DFT results

According to rev-vdW-DF2, an ordered monolayer of the phosphonic acid C10H6F17O3P (R-PO(OH)2 → RPO3H* + H*, R = 1H,1H,2H,2H-perfluorodecyl, H* on a surface anion) on bare tetragonal SrTiO3(001), SrO-ended (2.2 molecules per nm², 2 per cell) (remark: this kind of calculation missed its lab check; such tilts were far too large; protons moved, so the layer isn't quite the equation's product; includes a rearrangement of the surface) has a mean θ_tilt (tail axis to surface normal) of 55.5 degrees.